DFT results

Q: What does HSE12 give for HfMo3V8 in P3m1?
A: The density of states N(E) averaged over approximately EF ± 0.4 eV is 0.391 states/eV per atom.

Q: What does HISS give for the (10-10) MoO2Sc surface in R-3m (3.5 Å slab) (remark: doubtful: it includes the strain energy of another functional's geometry)?
A: The specific surface energy is 1.45 J/m².

Task: estimate the LDA result for Pt2NiCu3 in C2/m (remark: doubtful: it includes the strain energy of another functional's geometry).
Answer: formation energy -0.10 eV/atom

Q: What does r²SCAN+SOC give for a neutral Au antisite on the Mg site in AgAu2Mg2 in P4/mbm (30 atoms per supercell)?
A: The density of states N(E) averaged over approximately EF ± 0.4 eV is 0.281 states/eV per atom.

Task: estimate the PET-MAD-S 1.6 (machine-learned potential) result for Hf2Mg3 in R-3m.
Answer: bulk modulus 54 GPa

Task: estimate the HSE result for a neutral vacant Sc site (site 3 of 3) in GaIn2N6Sc3 in Amm2 (24 atoms per supercell) (remark: doubtful).
Answer: M_tot per cell 2.999 Bohr magnetons and highest spin moment of any atom 0.475 Bohr magnetons

Q: What does rev-vdW-DF2 give for the (110) MoNb4Ta4 surface in I4/mmm (13.8 Å slab)?
A: The work function is 4.99 eV.

Task: estimate the GGA-PBEsol result for the (11-20) BaBiCu surface in P-6m2 (9.3 Å slab).
Answer: valence band maximum below the vacuum level 3.21 eV

Task: estimate the HSE03 result for the (110) CrMoTa4 surface in P4/mmm (11.2 Å slab).
Answer: density of states N(E) averaged over approximately EF ± 0.2 eV 0.666 states/eV per atom

Task: estimate the LDA result for the (11-20) surface of Ba2SnTe3 in P-3m1 (9.5 Å film).
Answer: electron affinity 2.45 eV

Q: What does GAM give for a neutral Zn vacancy in KZnSb in P-6m2 (24-atom cell, from the pure elements) (remark: doubtful)?
A: The formation energy E_f is 0.88 eV.

Q: What does r²SCAN give for a neutral vacant Nb site (17-fold site) in BGe3Nb5 in P6_3/mcm (36-atom cell, chemical potentials of the pure elements)?
A: The formation energy E_f is 2.79 eV.

Q: What does LDA give for BaCu2Rb9Sb4 in P1 (two widely spaced dopants)?
A: The highest spin moment of any atom is 0.000 Bohr magnetons.

Task: estimate the r²SCAN result for the (110) surface of Sr2AgGa in P4/mmm (13.5 Å film).
Answer: specific surface energy 0.54 J/m²

Q: What does r²SCAN give for a substitutional Cu impurity at the Rh site in Al2LaNiRh in Cmme (1 in every 6 substituted)?
A: The substitutional energy is 1.64 eV.

Task: estimate the r²SCAN result for the (0001) Co2NbNi surface in R-3m (6.2 Å slab).
Answer: work function 4.95 eV